First-principles data

Calculations on Mn6Ni2CN [P4/mmm] with PET-OMat-S (machine-learned potential) yield an elastic constant C44 of 36.16 GPa, a Poisson's ratio (Hill average) of 0.292, a longitudinal speed of sound in a polycrystal of 4.703 km/s, a transverse speed of sound in a polycrystal of 2.547 km/s and an elastic Debye temperature of 375.7 K.
Calculations on TiHfSr$_2$O$_6$ [Pmm2] (+3% biaxial strain in the (001) plane, other dimensions held) with DFT (r2SCAN) yield a mean distance to the nearest neighbour of 2.127 Å, a shortest distance from Sr to its first shell of neighbours of 2.726 Å and a longest distance from Sr to its first shell of neighbours of 3.059 Å.
With DFT-PBEsol, we obtain for MgNaBO$_3$ [C2/c] an energy of formation of -2.45 eV per atom.
With DFT-PBEsol, we obtain for TiPbO$_2$Te [I4mm] (at 20 GPa) a change in volume of -15.56 %.
Calculations on Al$_3$B$_5$As$_8$ [P3m1] with PBE+D3(BJ) yield an energy of formation of 0.23 eV per atom.
With HSE06@PBE, we obtain for HfZrO$_4$ (HZO) [Pmmn] a computed smallest direct gap of 6.279 eV.
Calculations on CaHfFe4 [F-43m] with MACE-MPA-0 (machine-learned potential) yield a lowest optical phonon at the zone centre (negative if imaginary) of 103.5 cm⁻¹.
Calculations on Hg$_3$Se$_2$Te [P6$_3$mc] with PET-OMAD-S+D3(BJ) (machine-learned potential) yield an energy of formation of -0.09 eV per atom.
Calculations on W2IrCo5 [Amm2] with DFT-PBEsol yield an energy of formation of -0.16 eV per atom.
Calculations on Sb$_4$As$_3$I$_3$ [Cm] (+3% uniaxial strain along [001]) with DFT (LDA) yield a computed band gap of 0.00 eV.
Calculations on ScTaPd2Pb2 [R3m] with PET-OMat-S (machine-learned potential) (remark: without LO-TO splitting) yield a top optical phonon of 198 cm⁻¹.
Calculations on Si$_5$GeN$_8$ [Cc] (-1% biaxial strain in the (001) plane) with DFT (r2SCAN) yield a lattice constant a of 7.727 Å, a lattice constant b of 13.43 Å, a lattice constant c of 5.707 Å, a density of 3.647 g/cm³, a mean distance to the nearest neighbour of 1.727 Å and a shortest distance from N to its first shell of neighbours of 1.711 Å.